First-principles data

* calcium lanthanum chromium nitride (Ca3La4Cr2N8) (C2/m): DFT-r2SCAN energy of formation -1.23 eV/atom
* L10-ordered MnGa: DFT-PBE energy of formation -0.10 eV/atom
* mercury rhenium fluoride (HgReF6) (R-3): DFT-r2SCAN net moment 0.00 μB/atom
* potassium scandium selenide (KSc2Se6) (Immm): r2SCAN+rVV10 density 4.45 g/cm³, energy above competing phases 97 meV/atom, cohesive energy 4.13 eV/atom, states at Fermi level 0.36 per eV per atom
* silver ruthenium fluoride (AgRuF6) (P42/mcm): DFT-r2SCAN energy of formation -1.84 eV/atom
* lithium tungsten oxide (Li2WO4) (P2/c): DFT-HSE06 computed least direct gap 5.16 eV, density 5.91 g/cm³
* GdAuSn (F-43m): DFT-r2SCAN computed band gap 0.18 eV
* La2Rh2Cl (P-6m2): r2SCAN+rVV10 net moment 0.00 μB/atom
* Nb-Mo-Co compound NbMo3Co3 (P-6m2): r2SCAN+rVV10 energy of formation 0.05 eV/atom
* LaBO2F2 (C2): r2SCAN+rVV10 volume 12.3 Å³/atom
* lithium gold oxide (Li2AuO2) (C2/m): DFT-r2SCAN computed band gap 1.83 eV
* lithium manganese sulfide (LiMn3S4) (I-42m): DFT-r2SCAN largest atomic moment 3.96 μB, magnetisation 0.00 T, size of the spin polarisation at Fermi level 0.0 %, lead of parallel spins over the best other order -46 meV per magnetic atom